DFT results

At the RPBE//rev-vdW-DF2 level, Ru(CH3C(O)CHC(CH2)O)* → Ru* + CH3C(O)CHC(CH2)O* on Ru(0001) (remark: this method puts whole depositions too far uphill) shows a reaction energy relative to isolated adsorbed species, without coadsorbate interactions of 0.18 eV.
According to RPBE//rev-vdW-DF2, SiH2N(CH3)2(ads) → SiHN(CH3)2(ads) + H(ads) on CoSi(100) with mixed Co/Si termination (remark: not checked against measurements) has a reaction energy relative to isolated adsorbed species, without coadsorbate interactions of 0.28 eV.